Simulation summary

r2SCAN gives zinc-blende ZnS [#216] (strained +4.5% in shear between [110] and [001]) an energy relative to the unstrained cell of 6.191 meV/atom and a shear stress of 2.252 GPa.